First-principles data

Calculations on the (100) Ga<sub>2</sub>InAs<sub>3</sub> surface (space group Imm2, orthorhombic) (6.1 Å thick layer) with LDA yield a conduction band minimum below the vacuum level of 4.96 eV.

Calculations on a germanium-on-aluminum substitution (Ge<sub>Al</sub>) (site 3 of 4) in Al<sub>9</sub>WTi<sub>2</sub> (space group P4/mmm, tetragonal) (1 out of 18) with PBEsol yield a N(E) within ~0.4 eV of E<sub>F</sub> of 0.615 states/eV per atom.

With PBEsol, we obtain for Ni<sub>4</sub>MoTi (space group F-43m, cubic) a length of lattice vector a of 6.596 Å.

Calculations on the (110) CdAuMg<sub>2</sub> surface (space group Fm-3m, cubic) (4.7 Å thick layer) with PBE+D3(BJ) (remark: doubtful: it includes the strain energy of another functional's geometry) yield a surface energy per unit area of 1.05 J m-2.

With r2SCAN, we obtain for a cobalt-on-copper substitution (Co<sub>Cu</sub>) in Cu<sub>2</sub>Th (space group P6/mmm, hexagonal) (4.17% Co-doped) a length of lattice vector a of 4.340 Å, a length of lattice vector c of 3.515 Å, a mean distance between the dopant and its 3 nearest neighbours of 2.546 Å and a relative change in mean atomic volume of -0.289 %.

With r²SCAN+D3(BJ), we obtain for the (010) Cd<sub>4</sub>SeTe<sub>3</sub> surface (space group Cm, monoclinic) (4.6 Å thick layer) a calculated bandgap of 2.53 eV.

With PET-OMAD-S (machine-learned potential), we obtain for a neutral silicon-site vacancy (V<sub>Si</sub>) in Ge<sub>5</sub>Si (space group Cm, monoclinic) ((001) biaxial strain ε = +1%, 30-atom cell, Si-rich limit) a formation energy of 2.22 eV.

With PBE, we obtain for a film, in (001) orientation, of CuNi<sub>2</sub>Co<sub>2</sub> (about 12 Å thick, orientation given in the ordered crystal's axes, with iridium in place of the outermost cobalt) a N(E) within ~0.2 eV of E<sub>F</sub> of 1.300 states/eV per atom, a degree of spin polarisation around E<sub>F</sub> of -42.25 % and a max. atomic spin moment m<sub>s</sub> of 1.663 μB.

Calculations on the (001) FeB-type TiSi surface (9.9 Å thick layer) with PBE (remark: doubtful: it includes the strain energy of another functional's geometry) yield a surface energy per unit area of 2.42 J m-2.

With PBE, we obtain for a boron-on-nitrogen substitution (B<sub>N</sub>) (site 4 of 4) in Mo<sub>7</sub>WN<sub>8</sub> (space group P-6m2, hexagonal) (12.5% B-doped) (remark: doubtful: the average over energy may be far from the value at the Fermi level itself, and can even change the other way) a N(E) within ~0.4 eV of E<sub>F</sub> of 0.363 states/eV per atom.

Calculations on a neutral nitrogen-site vacancy (V<sub>N</sub>) (next to 2 Hf and 4 Zr) in ZrHf<sub>3</sub>N<sub>4</sub> (space group P4/mmm, tetragonal) (32 atoms per supercell) with r2SCAN yield a N(E) within ~0.4 eV of E<sub>F</sub> of 0.281 states/eV per atom.

Calculations on the (010) Sn<sub>2</sub>CuAu surface (space group Imm2, orthorhombic) (10.5 Å thick layer) with PBE (remark: doubtful: it includes the strain energy of another functional's geometry) yield a surface energy per unit area of 0.89 J m-2.

Calculations on Nb substituting for Ti in Hf3TiN2 (space group Cc) (1 in 6) with r2SCAN (remark: doubtful: it includes the strain energy of another functional's geometry) yield a substitution energy of 0.41 eV.

With WC, we obtain for a neutral indium-site vacancy (V<sub>In</sub>) (site 1 of 5) in GaIn<sub>5</sub>As<sub>5</sub>Sb (space group P3m1, trigonal) (48-atom host supercell, chemical potentials taken from the elemental phases) (remark: doubtful: it includes the strain energy of another functional's geometry) a formation energy of 2.20 eV.

With HSE06, we obtain for a vanadium-on-titanium substitution (site 2 of 2) in Ti<sub>3</sub>Sr<sub>2</sub>BaO<sub>9</sub> (space group P-3m1, trigonal) (1 out of 6) a calculated largest E<sub>g</sub> near the Fermi energy of 1.972 eV and a calculated HOMO-LUMO energy gap ΔE<sub>HL</sub> of 0.000 eV.

Calculations on the (11-20) AlInMgO<sub>4</sub> surface (space group R3m, rhombohedral) (6.6 Å thick layer) with SevenNet-l3i5 (machine-learned potential) yield a surface energy per unit area of 1.11 J m-2.

With PBE, we obtain for neutral hydrogen at an interstitial site (H<sub>i</sub>) in rock-salt TlBr (bromine-rich, 32 atoms/cell) a formation energy of 2.22 eV.

With PBE, we obtain for the (11-20) InNi<sub>4</sub>Sb surface (space group P-6m2, hexagonal) (4.2 Å thick layer) a N(E) within ~0.2 eV of E<sub>F</sub> of 1.071 states/eV per atom.

With PBE, we obtain for TaBi<sub>2</sub>SbO<sub>8</sub> (space group Immm, orthorhombic) a mean separation ⟨d⟩ between tantalum and its 6 closest neighbors of 2.035 Å.

With PBE+D3(BJ), we obtain for 4H-SnS2 (space group P63mc) a length of lattice vector a of 3.663 Å and a length of lattice vector c of 11.62 Å. Experiment gives it a = 3.649 Å (C27 polytype).

Calculations on TaSiC<sub>2</sub> (space group R3m, rhombohedral) with PBEsol yield a length of lattice vector a of 3.188 Å and a length of lattice vector c of 16.56 Å.

With HSE06@PBE, we obtain for the (010) AlGa<sub>3</sub>P<sub>2</sub>As<sub>2</sub> surface (space group Cm, monoclinic) (9.8 Å thick layer) a calculated bandgap of 1.48 eV.

With MACE-MPA-0+D3(BJ) (machine-learned potential), we obtain for an antimony-on-tin substitution (Sb<sub>Sn</sub>) (site 3 of 3) in Sn<sub>3</sub>HfS<sub>8</sub> (space group Cm, monoclinic) (1 out of 6) a substitution energy of 0.93 eV.

With PBE, we obtain for γ-ZrH (space group P4<sub>2</sub>/mmc, tetragonal) a N(E) within ~0.2 eV of E<sub>F</sub> of 0.542 states/eV per atom and a mean magnitude of the group velocity on the Fermi surface of 3.533 10⁵ m/s.